First-principles data

* Ga2MoO6 (P2/c): DFT-r2SCAN formation energy per atom -2.04 eV/atom
* PbSnTe2 (R-3m): r2SCAN+rVV10 formation energy per atom -0.38 eV/atom
* monoclinic BeMnSi (P2<sub>1</sub>/m): DFT-r2SCAN formation energy per atom -0.04 eV/atom
* orthorhombic SnCu<sub>3</sub>S<sub>4</sub>: r2SCAN+rVV10 formation energy per atom -0.43 eV/atom
* tetragonal Sn<sub>2</sub>PO<sub>4</sub>F (P4/nmm): r2SCAN+rVV10 formation energy per atom -1.88 eV/atom
* trigonal Cu<sub>3</sub>Ti<sub>3</sub>Sb<sub>4</sub> (P3m1): r2SCAN+rVV10 formation energy per atom -0.32 eV/atom
* rhombohedral ZrNi<sub>2</sub>O<sub>5</sub> (R-3m): r2SCAN+U formation energy per atom -1.71 eV/atom
* orthorhombic CoBiSrSbO<sub>6</sub> (Ama2): r2SCAN+U formation energy per atom -1.80 eV/atom